Calculated properties

Task: estimate the LAK + Landauer transport result for Si substituting for Al at the Σ5 (310)[001] symmetric tilt grain boundary in L12 Al3Sc (1.89 solute atoms per nm²) (remark: the same calculation in r2SCAN missed its lab check on pure metals' clean boundaries; may not be converged).
Answer: ΔRA relative to the clean boundary -0.020 fΩ m², area-specific resistance 1.79 fΩ m², mean electron reflection probability 50.8 % and G/A (Landauer) 0.2838 ×10¹⁵ S/m²

Task: estimate the ωB97M-V//r²SCAN+rVV10 result for the reaction ZnBr* + F* + HBr(g) → ZnBr2* + HF(g) at a top Zn atom (originally bonded to 4 F and 1 O) on fluorinated (10-10)-oriented wurtzite ZnO, fluorine areal density 11.9×10¹⁴ cm⁻² (1.34 nm² cell) (remark: not checked against measurements; a state may be metastable; the surface is metastable, as it has a lower form).
Answer: reaction energy of ligand uptake -0.55 eV

Task: estimate the r2SCAN result for a defect pair of substitutional Zn on the Al site and the H interstitial in alpha-Al2O3 in R-3c, No. 167 (charge 0, C1 symmetry, local vibrational mode: the 3rd highest of 3, a bend or wag of H across its bond to O).
Answer: change in harmonic vibrational frequency on ¹⁸O labelling of one ¹⁶O lying 0.99 Å from the H of the defect -3.9 1/cm

Q: What does LDA on r²SCAN+rVV10 geometries give for a free-standing Hf0.5Zr0.5O2 slab (parent phase: polar orthorhombic Pca21, orientation: (111), cation layers: 5) (polar axis c, Hf and Zr in alternate planes, at +3% biaxial strain, with 1 × (OH⁻ added on the positive face and H⁺ added on the negative face) per 48 Å² cell) (remark: not checked against measurements; sensitive to the arrangement of H)?
A: The vacuum level step across the film (positive-polarization side minus negative-polarization side) is 0.85 eV.

Task: estimate the HSE06 result for a defect pair of substitutional Si on the Ga site and the Ga vacancy in GaN (charge +1, spin 3/2, about C1 symmetry, nucleus: Ga with 4 N at 1.93 to 1.94 Å, 1.93 Å from the atom with the most spin) (remark: a state with opposed spins is lower; the ground state is unsure).
Answer: ⁶⁹Ga quadrupole coupling constant 10.1 MHz, nuclear quadrupole coupling asymmetry η 0.35, net spin within the atom's Voronoi cell -0.004 electrons, s contribution to the site's PAW-sphere spin magnetisation -0.006 electrons, l = 1 component of the spin population in the atom's PAW sphere -0.011 electrons and N_d↑ − N_d↓ in the atom's PAW sphere 0.010 electrons

Q: What does transition-state theory on rev-vdW-DF2//r²SCAN+rVV10 (no better than guessing on published processes) give for the initial uptake of bis(cyclopentadienyl)ruthenium after the inhibitor ethanol (100 Pa; a full layer wherever it stays) on bare TiN(100) surface relative to an amorphous Si3N4 surface with NH2 and NH densities of 4.3 and 4.3 nm⁻² (precursor at 10 Pa) (remark: this method missed its lab check on sticking probabilities; first steps on ideal surfaces, not a film's selectivity; one patch of a glass that a learned potential made; the slab has a lower form; this approach missed its lab check on selectivity; uptake on Si3N4 is rough; uptake on TiN(100) may be too low)?
A: The log₁₀(r(TiN(100))/r(Si3N4)), T = 150 °C is -13.4, the log₁₀(r(TiN(100))/r(Si3N4)), T = 250 °C is -10.6 and the log₁₀(r(TiN(100))/r(Si3N4)), T = 350 °C is -8.8.

Q: What does scalar-relativistic LDA give for an isolated neutral Tl–Bi atom pair (lowest electronic state found, classical scattering by the repulsive part of the potential, by centre-of-mass energy) (remark: not checked against measurements)?
A: The momentum transfer cross-section σ_mt at a collision energy of 100 eV is 6.27 Å², the momentum transfer cross-section σ_mt at a collision energy of 300 eV is 4.24 Å², the momentum transfer cross-section σ_mt at a collision energy of 1000 eV is 2.54 Å² and the momentum transfer cross-section σ_mt at a collision energy of 3000 eV is 1.46 Å².

Q: What does rev-vdW-DF2 give for the band of the antisymmetric stretch of H bonded to two Si (one mode per cell) at the reacting site after the step Si2H6(g) → Si2H5* + H* (at the two atoms of one dimer (bare Si and bare Si)) on clean Si0.75Ge0.25(001)-2×1 (2.4 nm² cell) (remark: not checked against measurements; the product may have lower forms)?
A: The out-of-plane IR intensity per cell is 78 km/mol.

Task: estimate the r²SCAN-D4//ωB97X-D3(BJ) result for the gas-phase dissociative electron attachment e⁻ + CF2ClBr → CFClBr + F⁻ (remark: not checked against measurements).
Answer: thermochemical onset at 0 K 1.44 eV

Task: estimate the r²SCAN-D4//ωB97X-D3(BJ) result for the gas-phase electron-impact ion-pair formation As2H4 + e⁻ → AsH2⁺ + AsH2⁻ + e⁻ (parent molecule: diarsane) (remark: not checked against measurements).
Answer: thermochemical onset at 0 K 10.50 eV

Q: What does harmonic transition-state theory on r²SCAN+rVV10//rev-vdW-DF2 give for the step MoOCl4* + B* → MoOCl3* + BCl* on Mo(110) with a preadsorbed B coverage of 23.2 nm⁻² (1.12 nm² cell) (remark: the same calculation in rev-vdW-DF2 missed its lab check on clean surfaces' barriers; an adsorbed state may be short-lived; the barrier may be too high, as the path starts above the reactants' lowest state; DFT didn't follow the whole path)?
A: The log10 of the forward rate constant in s⁻¹ at 200 °C, per site at unit coverages is -2.4, the log10 of the forward rate constant in s⁻¹ at 300 °C, per site at unit coverages is 0.0 and the log10 of the forward rate constant in s⁻¹ at 400 °C, per site at unit coverages is 1.8.

Q: What does one-shot HSE06 on r²SCAN+rVV10 orbitals and geometries give for a vacuum-separated ZrO2 (100) slab containing 4 cation layers and constructed from the monoclinic structure (space group P21/c) (bare) (remark: not checked against measurements; the k-mesh can miss a band edge)?
A: The two-surface average ionization energy (IE) is 8.27 eV, the electron affinity averaged over both surfaces is 3.12 eV and the theoretical electronic band gap (counting any surface states) is 5.15 eV.

Task: estimate the DLPNO-CCSD(T)/CBS//B3LYP-D4 plus ωB97M-V/SMD solvation result for the aqueous oxidation of the Si-Si bond of Si(SiH3)(NH2)(OH)-SiH3 (a cluster model of silicon with nitrogen) by H2O2 (3 further explicit waters, etchant at 1 mol/L, multistep oxidation) (remark: this method missed its lab check).
Answer: overall free-energy barrier ΔG‡ (25 °C, largest climb from the reactants or any earlier minimum) 83.4 kJ mol⁻¹ and log10 of the reaction rate per bond in 1/s from the Eyring equation at 25 °C with 1 M etchant -1.8

Task: estimate the rev-vdW-DF2 result for HCl on (1×1)-H/Ru(0001), H at fcc sites (coverage 0.99 per nm², intact) (remark: not checked against measurements).
Answer: E_ad (negative values indicate attraction to the surface) -0.16 eV

Task: estimate the r2SCAN result for V_Ti-mediated Re_Ti diffusion in NTi (path: the lowest for long-range travel) (remark: a rival form or path lies close; not checked against measurements).
Answer: activation volume for migration (positive when the barrier increases with pressure) 7.4 Å3, biaxial strain sensitivity of the activation energy for migration, (001) plane, tension positive, signed minimum over orientations -383 meV/%, highest slope of migration energy vs. tensile biaxial strain in the (001) plane among hop orientations -131 meV/%, minimum strain derivative of the migration barrier over orientations, uniaxial stress along [100] (tensile strain positive) -157 meV/% and (∂E_m/∂ε)_max over orientations, uniaxial stress along [100], tension positive 49 meV/%

Task: estimate the r²SCAN ΔSCF on r²SCAN+rVV10 geometries result for a C atom (bonded to H, N and C; one of 2 alike) of intact adsorbed pyridine on bare, unpassivated (110) GaAs (coverage 0.74 per nm²) (remark: not checked against measurements; less sure, as electrons probably drifted into a level that the hole pulls down).
Answer: core-level C 1s binding-energy shift (relative to C bonded to H, N and C in gaseous pyridine) -0.38 eV and final-state (screening) part of the C 1s shift (relative to C bonded to H, N and C in gaseous pyridine) -2.14 eV